Calculated properties

[LDA on r2SCAN+rVV10 geometries] Hf substituting for Al at the 180° domain wall on (21-30) in wurtzite AlN, IDB* with kinks 2.5 u.c. apart, migration step = shift of the existing kinks, q = +1, A_wall = 123 Å² per defect (remark: not checked against measurements; uncorrected for its images' field, which can attract the wall): E_bind (defect–wall, positive when attractive) = 0.062 eV, abs(E_domain 1 − E_domain 2) of the defect = 0.000 eV
[DD-PBE0] Cl_O defect in a-In-Ga-O (In/Ga = 1/1), 4-fold O site, pre-defect distances 1.98/2.04 Å to Ga and 2.16/2.54 Å to In (remark: a learned potential made the glass; not checked against measurements; one site in one model): (+/-) transition level below the conduction band = -0.87 eV
[r2SCAN+rVV10] MeCHO adsorbed on Si(100)-(2×1), with one H on each dimer atom, coverage 0.85 per nm², intact (remark: at best metastable, as a reacted form is lower in r2SCAN+rVV10): surface distortion energy = 0.01 eV, distortion energy of the adsorbate, E_dist,ads = 0.01 eV, interaction energy of the strained adsorbate and surface in the distortion/interaction analysis = -0.33 eV, nonlocal dispersion component of E_ads = -0.18 eV
[HSE06 on r2SCAN geometries] amorphous In-Ga-Zn oxide (In:Ga:Zn = 1:2:1), O atom (bonded to 3 Ga; to 1 In and 2 Ga without the defect; 2.85 Å from the defect) at interstitial H (charge -1; as a hydroxyl; nearest metals Zn at 2.3 Å, Ga at 2.4 Å, Zn at 2.9 Å, In at 2.9 Å and Ga at 3.0 Å) (remark: such values missed their lab check; a learned potential made the glass; metals trap two of the electrons, and in HSE06 such forms are almost never as stable as charge +1; includes a lasting rearrangement of the glass): electric quadrupole coupling constant C_Q of the O-17 nucleus = 5.68 MHz
[PBE0-D3(BJ)//ωB97X-D3(BJ)] gas-phase dissociation BCl(NEtMe) → BCl + NEtMe (remark: not checked against measurements): dissociation energy at 0 K = 3.86 eV
[PBE0-D3(BJ)] gaseous CI2: ΔEST (ET − ES) = 20.3 kJ mol⁻¹
[transition-state theory on optB88-vdW//r2SCAN+rVV10 (no better than guessing on published processes)] bare W(110) versus amorphous SiO2 with 4.1 OH per nm², initial uptake of Hf(NO3)4 after the inhibitor acetylacetone (enol) (100 Pa; a full layer wherever it stays), precursor at 10 Pa (remark: r2SCAN+rVV10 missed its lab check on sticking probabilities; first steps on ideal surfaces, not a film's selectivity; one patch of a glass that a learned potential made; the slab has a lower form; this approach missed its lab check on selectivity; uptake on W(110) may be too high): lg of the substrate-to-substrate uptake rate ratio, W(110) divided by SiO2, T = 250 °C = 2.4, lg of the substrate-to-substrate uptake rate ratio, W(110) divided by SiO2, T = 350 °C = 3.0
[HSE06 + one-dimensional multiphonon theory] InGaZnO4 [P2/m], Li atom occupying a Zn lattice site complexed with a vacancy on the In sublattice (Li_Zn–V_In), cation-ordered structure, In site coordinated by 6 O, average distance 2.19 Å, total magnetic moment 3 μB for q = +1 and 2 μB for q = 0 (remark: the same atoms are lower as another defect; from an extrapolated curve; such values missed their lab check badly, and real capture can be far faster): direct nonradiative multiphonon hole capture cross section at T = 300 K, initial charge state 0 = 1.1e-15 cm², direct nonradiative multiphonon hole capture cross section at T = 150 K, initial charge state 0 = 5.7e-16 cm², direct nonradiative multiphonon hole capture cross section at T = 450 K, initial charge state 0 = 1.6e-15 cm², nonradiative hole capture coefficient at 300 K, direct multiphonon emission, for a centre initially in charge state 0 = 9.3e-09 cm³/s, activation energy of the hole capture cross section near 300 K for charge state 0 = 0.03 eV
[r2SCAN+rVV10] monoclinic Hf0.5Zr0.5O2, space group P21/c, with Y on 6.25% and Ta on 6.25% of cation sites, on a (001) polar-phase template at 0% epitaxial strain, in its own energetically favored orientation, one Hf14Zr14Y2Ta2O64 quasirandom configuration: mass density ρ = 8.023 g/cm3, effective polar phonon frequency ω_eff = 343 1/cm
[HSE06 ΔSCF on r2SCAN geometries] rutile GeO2, F atom occupying an O lattice site complexed with a vacancy on the O sublattice (F_O–V_O), charge +1, atom: F with 3 Ge at 1.87 to 2.09 Å, part of the defect (remark: such values missed their lab check, which had only other elements): F 1s binding energy minus that of fluorine substituting for oxygen in charge state +1 = -0.56 eV
[GGA-PBEsol] polar orthorhombic (Pca21) ZrO2 with La on 6.25% of the cation sites and compensating vacancies on 1.56% of the O sites, coherently strained (001) film, +2% biaxial, disorder represented by one Zr30La2O63 quasirandom cell, single ferroelectric domain, 1-axis long, 3-axis parallel to the fluorite-referenced polarization (remark: not checked against measurements): piezoelectric stress constant e33 = -2.14 C m⁻², piezoelectric stress constant e31 = -2.87 C m⁻², piezoelectric stress constant e32 = -2.15 C m⁻², piezoelectric stress constant e15 = -0.64 C m⁻², piezoelectric stress constant e24 = 0.52 C m⁻²
[r2SCAN-D4//ωB97X-D3(BJ)] gas-phase ion-pair formation e⁻ + Me2S2 → CH3SS⁻ + CH3⁺ + e⁻, parent molecule: dimethyl disulfide (remark: not checked against measurements): thermochemical threshold at 0 K = 10.79 eV
[HISS] O-vacancy defect in a-In-Ga-Zn-O of metal composition In:Ga:Zn = 1:4:1 (atomic), number of atoms: 174, sample index: 7 (remark: a learned potential made the glass; not checked against measurements): long-range Em from the lowest-energy site in the +2 charge state = 1.74 eV
[scalar-relativistic r2SCAN] Cr + In system (two neutral atoms in free space), lowest state identified, atoms colliding head-on, vs. initial relative kinetic energy (remark: not checked against measurements): distance of closest approach at 1000 eV = 0.608 Å, distance of closest approach at 3000 eV = 0.4271 Å
[PBE0-D3(BJ)//ωB97X-D3(BJ)] gaseous SiHCl, name: chlorosilylene (remark: this method's mean absolute error is over its lab check's limit): adiabatic electron affinity (EA_a) = 1.28 eV
[rev-vdW-DF2 on r2SCAN+rVV10 geometries] one Au atom on free-standing monolayer 1H-MoS2 with one S vacancy in the upper face, at 6% biaxial tension (remark: not checked against measurements; from below, a trap on the path costs more to leave; the highest hop lies on one face, not in the crossing; assumes that the spin changes freely; leaving the opening costs more): Ea for penetration of the sheet from above, from the landing site = 2.73 eV, penetration barrier from below, relative to the landing site = 0.61 eV
[transition-state theory on optB88-vdW//r2SCAN+rVV10] bare Ru(0001), reaction Hf(OtBu)4 → Hf(OtBu)3* + OtBu* (Hf(OtBu)4 = tetrakis(tert-butoxo)hafnium) at a full inhibitor layer of butanethiol (bound by BuSH → C4H9S* + ½ H2; 5.7 per nm²), 1.57 nm² cell, gas at 10 Pa (remark: not checked against measurements; a surface atom is drawn up, over an unknown barrier; from a constrained structure, not a true saddle; with estimated vibrations): log10[k(250 °C)/s⁻¹] for the adsorbed precursor state reacting = -77.6
[HSE06 on r2SCAN+rVV10 geometries] HfO2 (Pca2₁) doped with Si at 6.25% of the cation sublattice, (001) film, biaxial strain ε = -1%, one Hf30Si2O64 quasirandom cell, lowest-lying unconstrained +P to −P path found, 32 f.u. (remark: not checked against measurements; the path passes a structure below both polar states): polarization switching barrier = 9.1 meV per formula unit
[rev-vdW-DF2//r2SCAN+rVV10] methylated a-SiO2 slab modeling SiOCH, bearing 2.8 Si-CH3 groups and 1.4 OH groups per nm², reaction [C10H22Si]H* + RuO4 → [C10H22Si]ORuO2(OH)* at a full inhibitor layer of (dimethylamino)dimethyl(octyl)silane (bound by SiMe2(nOct)(NMe2) + H* → SiC10H23* + C2H7N; 0.7 per nm²), 1.45 nm² periodic slab model (remark: not checked against measurements; one patch of a glass that a learned potential made; the slab may have a lower form): saddle-point energy relative to the isolated reactants = 0.61 eV, reaction barrier from the adsorbed state = 0.95 eV, ΔE, separated reactants → adsorbed products = -0.63 eV
[r²SCAN] amorphous multicomponent oxide with In, Ga and Zn cations in a mole ratio of 5:1:3, In atom (bonded to 5 O and 1 H; to 5 O without the defect; 2.27 Å from the defect) at interstitial H (charge -1; as H on metal; nearest metals In at 1.8 Å, Zn at 1.9 Å, In at 2.3 Å, Ga at 2.5 Å and Zn at 3.4 Å) (remark: such values missed their lab check, which had only other elements; a learned potential made the glass; usually not the lowest form at this charge): nuclear quadrupole interaction constant C_Q(¹¹⁵In) = -126 MHz, EFG asymmetry parameter η = 0.60
[CCSD(T)//ωB97X-D3(BJ)] the gas-phase dissociation BMe2(NMe2) → BMe2 + NMe2 (remark: not checked against measurements): dissociation energy at 0 K = 5.33 eV
[PBE0-D3(BJ)/SMD//B3LYP-D4] reaction CH3C(O)OOH + SiH(SiH3)2(OSiH3) → CH3COOH + Si(OH)(SiH3)2(OSiH3) in aqueous solution, 1 M undissociated species in pure water, implicit solvent only (remark: checked against only a few measurements): G(products) − G(reactants) at 25 °C = -424.4 kJ mol⁻¹
[rev-vdW-DF2] reaction Ti(cyclo[CCHCHCHCH])(Cp)* → Ti(Cp)* + cyclo[CCHCHCHCH]* on Si-terminated C49-TiSi2(021) (axes a < c < b) (remark: this method missed its lab check; the surface itself rearranges): activation energy (Ea) relative to the adsorbed reactant state = 1.17 eV
[r2SCAN+rVV10] BPSG oxide with atomic ratios B/Si = 3/14 and P/Si = 2/14 (simulation cell Si28B6P4O75), one CO2 molecule, bottleneck of a single cell, ring of 6 Si + 2 B + 8 O, center 2.46 Å from nearest unperturbed host atom, min. contact O–O 2.51 Å (remark: the glass is a bond-switching model): hopping distance for the barrier crossing = 2.0 Å, largest net host-atom displacement for the hop across the barrier = 0.6 Å, diffusion barrier of that individual hop from its less stable site, with coarser settings = 0.02 eV, single-hop migration barrier from the deeper site (coarser settings) = 0.67 eV
[RPBE on r2SCAN geometries] Si3N4, primary knock-on nitrogen atom, beta-Si3N4 lattice, 182 atoms, 0 K, site with 3 Si nearest neighbours and on no triad axis, [0.21 -0.78 0.57 1] knock-on at 27° to an outgoing bond vector, extrapolating to pass 0.8 Å from a Si site after 1.5 Å, single run at recoil energy 24.8 eV (remark: not checked against measurements): trajectory's peak potential energy above that of the defect-free crystal = 17.91 eV
[ωB97M-V/SMD//B3LYP-D4] aqueous cleavage of the Ga-O bond of Ga(OH)2(H2O)-OIn(OH)2(H2O) (a cluster model of an oxide of In, Ga, Zn or Sn, such as IGZO or ITO) by oxalic acid, 1 M etchant, 3 more waters treated explicitly, bond from the metal to the incoming group forms first (remark: this method missed its lab check; includes the metal's uptake of water; the metal may hold too few waters; forms with a further bridge, which can be much lower, were left out): ΔE_elec of the reactant complex vs. separated reactants = -76.1 kJ mol⁻¹, electronic energy of transition state 1 (gallium–oxygen bond formation) referenced to the infinitely separated reactants = -50.7 kJ mol⁻¹, electronic energy of the 1st intermediate (target bond intact, non-water ligand added to the metal) minus the sum of the electronic energies of the isolated reactants = -133.8 kJ mol⁻¹, electronic energy ΔE of the second TS (transfer of 2 H) measured from the separated reactants = -88.1 kJ mol⁻¹, IM2 electronic energy vs. isolated reactants (non-water ligand added to metal, target bond unbroken) = -98.0 kJ mol⁻¹, ΔE(TS3, Ga–O cleavage) relative to isolated reactants = -87.1 kJ mol⁻¹
[RPBE//r2SCAN+rVV10] InP(001) 2×2 surface under H coverage, reaction Ga(C2H5)3(g) + H* → Ga(C2H5)2* + C2H6(g) (exchange with a surface group; the molecule's C atom bonds to the surface group's H atom, and the rest of the molecule stays on the surface) at a surface P atom, 1 H/dimer, cell area 1.39 nm² (remark: not checked against measurements; includes a rearrangement after desorption): desorption energy of the gaseous product = -0.69 eV
[r²SCAN] the coincidence interface of CoAl(110) with Si-terminated 3C-SiC(111), matched at 8:11 surface cells, rotated by 12.4°, SiC strained by 3.1% and -3.3% (remark: an idealized interface; the interface was relaxed in a higher electronic state): nearest-neighbor Al-C distance across the interface = 2.99 Å, nearest-neighbor Al-Si distance across the interface = 2.51 Å, nearest-neighbor Co-C distance across the interface = 2.82 Å, nearest-neighbor Co-Si distance across the interface = 2.31 Å
[LC-ωPBE-D3(BJ)/SMD//B3LYP-D4] cleavage of the Si–N bond of the silicon nitride cluster model Si(NHSiH3)2(NH2)-NHSiH3 by H3PO4 in aqueous solution, 1 M etchant, 3 more waters treated explicitly, associative channel (remark: this method missed its lab check): free energy of the pre-reaction complex with respect to the isolated reactants at 25 °C = -16.8 kJ mol⁻¹, G_rel of the 1st TS (forming Si–O bond, 25 °C, zero at separated reactants) = 16.5 kJ mol⁻¹, ΔG for forming the first intermediate, an adduct, from the separate reactants at 25 °C = -25.7 kJ mol⁻¹, ΔG of TS2 vs. separated reactants (H transfer, 25 °C) = -27.5 kJ mol⁻¹, second-intermediate free energy referenced to the free reactants (adduct, 25 °C) = -26.6 kJ mol⁻¹, Gibbs free energy change from the isolated reactants to transition state 3 (silicon–nitrogen bond scission) at 25 °C = -10.2 kJ mol⁻¹
[transition-state theory with Eckart tunneling on ωB97M-V//ωB97X-D3(BJ)] gas-phase addition pathway from OsO4 + H2O to OsO3(OH)2 (remark: not checked against measurements; may be far slower at low pressure): common logarithm of the limiting high-pressure reaction probability per collision at 100 °C = -19.5, common logarithm of the limiting high-pressure reaction probability per collision at 200 °C = -16.2, common logarithm of the limiting high-pressure reaction probability per collision at 300 °C = -14.0, common logarithm of the limiting high-pressure reaction probability per collision at 400 °C = -12.4
[r2SCAN+rVV10//rev-vdW-DF2] adsorbed HI + adsorbed F → adsorbed HF + adsorbed I over Mo(110) (remark: the same calculation in rev-vdW-DF2 missed its lab check): energy barrier measured from the isolated adsorbed reactants = 0.07 eV
[harmonic transition-state theory on r2SCAN+rVV10//rev-vdW-DF2] the reaction CH2NH2* → CH2NH* + H* on Si-terminated NiSi2(111) (remark: the same calculation in rev-vdW-DF2 missed its lab check on barriers): lg(k_fwd/s⁻¹) at 200 °C = 1.8, lg(k_fwd/s⁻¹) at 300 °C = 3.5, lg(k_fwd/s⁻¹) at 400 °C = 4.8, log₁₀(k_−1/s⁻¹), reverse step, per site with θ = 1 for each reacting adsorbate, T = 300 °C = 4.3